α-aluminium oxide [R3̄c], oxygen vacancy defect complexed with a nitrogen-for-oxygen substitution, charge +1, C1 symmetry by PBEsol at r²SCAN's lattice -> mean distance from N to 3 Al neighbours (for the defect's N) 1.860 Å